First-principles data

DFT-PBEsol run on CaTl3 (Pm-3m), neutral Tl vacancy, 32-atom cell (remark: doubtful) finished: average DOS within approximately ±0.4 eV of the Fermi level = 0.599 states/eV per atom
DFT-r2SCAN run on trigonal Cd5ZnS4Te2 (P3m1), substitutional bromine on the tellurium site (Br_Te) (site 2 of 2), 1 in 8 finished: energy of substitution = 0.01 eV
HSE06+D3(BJ) run on monoclinic TaMo3S4Se4 (Pm), sheet, 1 layer finished: average DOS within approximately ±0.2 eV of the Fermi level = 0.178 states/eV per atom
DFT-HSE06 run on hexagonal Cu11Al (P-62m), (10-10) facet, 3.8 Å film finished: calculated energy band gap = 0.00 eV